First-principles data

| Crystal | Symmetry | Case | Functional | Remark | Net spin on the atom (in its Voronoi cell) [electrons] |
|---|---|---|---|---|---|
| diamond cubic Si | Fd-3m | Au on Si's site next to interstitial F, charge +1, spin 1/2, about Cs symmetry, nucleus: Si with 4 Si at 2.34 to 2.37 Å, 5.6 Å from the atom with the most spin | r2SCAN on HSE06 geometries | - | 0.009 |
| β-silicon carbide | - | Cl_C center, 3C polytype, charge +2, spin 1/2, about Td symmetry, nucleus: C with 4 Si at 1.82 to 1.92 Å, 1.82 Å from the atom with the most spin, mean of 12 alike | r2SCAN on HSE06 geometries | the cell is far too small for this state | 0.003 |